Computed values

[r2SCAN+U] RbCdPuBr6 [P-31c]: occupied Pu 5f band center relative to the valence band maximum = -0.57 eV, bromine 4p occupation number per atom = 5.5, occupied Br 4p band center relative to the valence band maximum = -1.93 eV
[r2SCAN shifted to the HSE06 gap] PbZrB2O6 [R-3c]: refractive index in the long-wavelength limit = 1.94, ion-clamped dielectric constant = 3.76, index of refraction at 589 nm = 1.98, static electronic birefringence = 0.068, birefringence Δn at 589 nm = 0.071, V_d = 34
[DFT (r2SCAN)] Nb2MgRa3O9 [P-3m1]: theoretical band gap = 3.33 eV
[DFT (r2SCAN)] Pd2Rh2Ru [P-3m1]: absorptive part of the interband relative permittivity at 3 eV = 15, absorptive part of the interband relative permittivity at 5 eV = 4.1
[r2SCAN+rVV10] patronite vanadium tetrasulphide [C2/c]: mean atoms-in-molecules (AIM) charge on V = 1.50 e, mean atoms-in-molecules (AIM) charge on S = -0.37 e
[DFT (r2SCAN)] YAsO3 [R3m]: dE_g/dP = 2.0 meV/GPa, theoretical volumetric deformation potential of the energy gap = -0.13 eV, theoretical V(∂E_g^dir/∂V) = -0.09 eV, K = 61.8 GPa
[r2SCAN+rVV10] CsCaYCl6 [P312]: mean atomic volume = 35.2 Å³/atom
[DFT (r2SCAN)] PrRh3B2 [P6/mmm]: praseodymium 5d occupation number per atom = 2.1, barycentre of the filled part of the Pr 5d band referenced to the Fermi energy = -3.03 eV, rhodium 4d occupation number per atom = 8.2, barycentre of the filled part of the Rh 4d band referenced to the Fermi energy = -3.23 eV, boron 2p occupation number per atom = 2.3, barycentre of the filled part of the B 2p band referenced to the Fermi energy = -4.18 eV